{"formula": "Bi2 Pd1 Zr6", "sg": "P31m, no. 157", "case": "Sn_Bi defect, substituted fraction x = 1/6", "xc": "PBEsol", "energy of substitution [eV]": -0.37}
{"formula": "Bi1 Ge2 Sb3 Te8", "sg": "Cm, no. 8", "case": "Va_Te× defect (site 7 of 8), calculated in a cell of 42 atoms", "xc": "r2SCAN+rVV10", "average nearest-neighbor outward relaxation at the defect site [Å]": -0.179, "maximum host-atom displacement [Å]": 0.712}
{"formula": "Ba3Sr3As4P2", "sg": "P-62m", "case": "neutral As-on-P antisite, 36-atom cell, from the pure elements", "xc": "PET-MAD-S 1.6 (machine-learned potential)", "E_form [eV]": -0.11}
{"formula": "Mn4 O8 Sn1", "sg": "C2/m, no. 12", "case": "Va_O× defect (site 1 of 3), calculated in a cell of 26 atoms", "xc": "TM", "remark": "not the ground state", "theoretical widest band gap in the vicinity of the Fermi level [eV]": 0.441, "theoretical HOMO-LUMO energy gap ΔE_HL [eV]": 0.441}
{"formula": "F1 Ga1 S1", "sg": "P3m1, no. 156", "xc": "rVV10", "average volume per atom [Å3/atom]": 19.7}
{"formula": "(001) Co2 Ni1 surface", "sg": "I41/amd, no. 141", "case": "film thickness 5.2 Å", "xc": "BEEF-vdW", "WF [eV]": 4.84}
{"formula": "GeS", "sg": "Amm2", "case": "neutral H interstitial, 24-atom cell, Ge-rich", "xc": "LDA", "remark": "doubtful: it includes the strain energy of another functional's geometry", "E_form [eV]": 0.37}
{"formula": "Pb2 S1 Te1", "sg": "Pmmm, no. 47", "xc": "PET-OMat-S (machine-learned potential)", "E_f [eV/atom]": -0.45}